rev-vdW-DF2 run on AgAsSe2 (space group R-3m) finished: E_form = -0.1 eV/atom [experiment: AgAsSe2 (phase not stated): formation enthalpy -54.4 kJ/mol (298 K, EMF)]
r²SCAN+rVV10 run on cubic MgO (space group Fm-3m) finished: E_form = -3.0 eV/atom [experiment: formation enthalpy -601.6 kJ/mol]
r2SCAN run on Ta3Mo5 (space group Immm) finished: E_form = -0.2 eV/atom
r2SCAN run on Ta3AlB8 (space group P6/mmm) finished: E_form = -0.5 eV/atom
r2SCAN run on orthorhombic HfNiSi (space group Pnma) finished: E_form = -0.9 eV/atom
r2SCAN run on NiSb2 (space group Pnnm) finished: E_form = -0.2 eV/atom [experiment: formation enthalpy -74.1 kJ/mol (ε)]
r²SCAN+rVV10 run on orthorhombic AgBaHoSe3 (space group Cmcm) finished: E_form = -1.8 eV/atom
rev-vdW-DF2 run on tetragonal La2O (space group P4/mmm) finished: E_form = -2.0 eV/atom
HSE06 run on monoclinic Cu3SSe2TaTe (space group Cm) finished: E_form = -0.6 eV/atom
r2SCAN run on tetragonal CsPb12 (space group I4/mmm) finished: E_form = -0.1 eV/atom
r2SCAN run on monoclinic Cs2F7Re (space group C2/c) finished: E_form = -2.8 eV/atom
r²SCAN+rVV10 run on monoclinic CdCu2Se4Si (space group Pc) finished: E_form = -0.4 eV/atom
r2SCAN run on hexagonal AuCeMg (space group P-62m) finished: E_form = -0.6 eV/atom
r2SCAN run on MnGa2Se4 (space group I-42m) finished: E_form = -0.8 eV/atom
r²SCAN+U run on orthorhombic CoCrO4 (space group Cmcm) finished: E_form = -1.6 eV/atom
r2SCAN run on hexagonal Al3Hf3Ti2 (space group P6_3/mcm) finished: E_form = -0.4 eV/atom